{"formula": "ordered Ga0.5Al0.5Cl2", "sg": "P2_1/c", "case": "(001) face, 14.1 Å thin film", "xc": "vdW-DF3-opt2", "ionization energy [eV]": 7.32}
{"formula": "AuAgCs2Cl2Br4", "sg": "I4/mmm", "case": "(100) face, 3.8 Å thin film", "xc": "r2SCAN meta-GGA", "ionization energy [eV]": 6.32}
{"formula": "VMgO3", "sg": "Cmcm", "case": "(010) face, 5.1 Å thin film", "xc": "r2SCAN+rVV10", "ionization energy [eV]": 5.07}
{"formula": "ZnSe", "sg": "R3m", "case": "(11-20) surface, 6.0 Å film", "xc": "r2SCAN meta-GGA", "ionization energy [eV]": 6.13, "measured": "ZnSe (F-43m): ionisation energy 6.82 eV (vacuum-cleaved surface)"}
{"formula": "SrIn2N2", "sg": "P63/mmc", "case": "(11-20) surface, 3.5 Å film", "xc": "DFT-LDA", "ionization energy [eV]": 3.03}
{"formula": "ThCs2I6", "sg": "P-3m1", "case": "(0001) face, 6.8 Å thin film", "xc": "r2SCAN+D4", "ionization energy [eV]": 6.22}
{"formula": "FeAs4", "sg": "C2/m", "case": "(010) face, 11.2 Å thin film", "xc": "HSE06 hybrid DFT", "ionization energy [eV]": 5.19}
{"formula": "Cs2MoOBr5", "sg": "I4mm", "case": "(100) surface, 7.5 Å film", "xc": "r2SCAN meta-GGA", "ionization energy [eV]": 6.03}
{"formula": "AlGaInAs3", "sg": "P3m1", "case": "(11-20) face, 4.1 Å thin film", "xc": "r2SCAN meta-GGA", "ionization energy [eV]": 5.59}
{"formula": "In4PSb3", "sg": "R3m", "case": "(11-20) surface, 9.0 Å film", "xc": "r2SCAN meta-GGA", "ionization energy [eV]": 4.93}
{"formula": "Ga2MgGeO6", "sg": "C2/c", "case": "(010) face, 10.4 Å thin film", "xc": "DFT-LDA", "ionization energy [eV]": 7.77}
{"formula": "SrAgBi", "sg": "F-43m", "case": "(110) surface, 7.5 Å film", "xc": "TM", "ionization energy [eV]": 3.83}
{"formula": "Mo2Te2SeS", "case": "sheet", "xc": "TASK", "remark": "doubtful", "ionization energy [eV]": 5.15}
{"formula": "thallium fluoride", "sg": "Pbcm", "case": "2D form, number of layers: 2", "xc": "HSE06@PBE", "ionization energy [eV]": 6.40}
{"formula": "Rb4OBr2", "sg": "I4/mmm", "case": "(001) surface, 8.5 Å film", "xc": "LAK", "ionization energy [eV]": 2.45}
{"formula": "FeSnMgF6", "sg": "C2", "case": "(100) face, 7.9 Å thin film", "xc": "HSE12s", "ionization energy [eV]": 6.43}
{"formula": "2H-WTe2", "sg": "P63/mmc", "case": "sheet, 4 layers", "xc": "revTPSS", "ionization energy [eV]": 4.73}
{"formula": "Ge3S2I2", "sg": "C2/m", "case": "2D form, number of layers: 2", "xc": "r2SCAN+rVV10", "ionization energy [eV]": 5.26}
{"formula": "strontium tellurate", "sg": "Pbcn", "case": "(100) face, 8.4 Å thin film", "xc": "DFT-LDA", "ionization energy [eV]": 6.73}
{"formula": "MoZnF6", "sg": "R-3", "case": "(11-20) face, 13.0 Å thin film", "xc": "HSE06 hybrid DFT", "ionization energy [eV]": 7.27}
{"formula": "CaBa2B2S6", "sg": "C2/m", "case": "(100) face, 14.9 Å thin film", "xc": "MS2", "ionization energy [eV]": 4.48}
{"formula": "InCa3N3", "sg": "Cmcm", "case": "(001) face, 7.5 Å thin film", "xc": "DFT (PBEsol)", "ionization energy [eV]": 3.61}
{"formula": "zinc oxide", "sg": "I4cm", "case": "(110) face, 13.5 Å thin film", "xc": "r2SCAN+rVV10", "ionization energy [eV]": 6.11, "measured": "ZnO (P63mc): ionisation energy 7.82 eV (photothreshold)"}
{"formula": "CaLi2Br4", "sg": "C2/m", "case": "(110) face, 4.0 Å thin film", "xc": "HISS", "ionization energy [eV]": 8.10}
{"formula": "Ga4InAs4Sb", "sg": "Imm2", "case": "(100) face, 4.1 Å thin film", "xc": "DFT (PBEsol)", "ionization energy [eV]": 4.90}
{"formula": "AuBaSbSe3", "sg": "P2_1/m", "case": "(010) face, 4.1 Å thin film", "xc": "DFT (PBEsol)", "ionization energy [eV]": 4.76}
{"formula": "PtS2", "case": "Fe substituting for Pt in a sheet, 8.33% Fe", "xc": "HSEsol", "remark": "doubtful", "ionization energy [eV]": 6.91}
{"formula": "stishovite (silica)", "sg": "P4_2/mnm", "case": "(100) face, 10.5 Å thin film", "xc": "DFT (PBEsol)", "ionization energy [eV]": 8.59, "measured": "SiO2 (amorphous): ionisation energy 9.4 eV"}
{"formula": "AlNbO4", "sg": "P2/c", "case": "(001) surface, 9.7 Å film", "xc": "DFT-LDA", "ionization energy [eV]": 7.07}
{"formula": "thallium nitrite", "sg": "P3_121", "case": "(10-10) face, 6.4 Å thin film", "xc": "r2SCAN+rVV10", "ionization energy [eV]": 5.34}
{"formula": "zirconium disulfide", "case": "2D form", "xc": "LDA+U", "ionization energy [eV]": 6.64}
{"formula": "Au2TlRbI4", "sg": "I222", "case": "(001) face, 4.3 Å thin film", "xc": "SCAN+rVV10", "remark": "doubtful: the result may owe much to the strain of another method's geometry", "ionization energy [eV]": 6.22}